Simulation summary

Q: What does PBEsol give for a nanosheet of ordered W0.25Mo0.75S2 (+3% uniaxial strain along a shortest lattice vector)?
A: The electron affinity χ is 4.30 eV.

Task: estimate the PBEsol result for cubic cesium antimonide (+1.2% uniaxial strain along [110]).
Answer: lowest zone-centre optic mode frequency (negative when imaginary) 38.36 cm^-1

Task: estimate the SevenNet-l3i5 (machine-learned potential) result for RhCoCu4Al6 intermetallic (#10).
Answer: volume per atom 13.7 Å^3/atom

Q: What does HSE06 give for ordered Sr0.5Ca0.5O (#123)?
A: The calculated energy gap is 5.08 eV.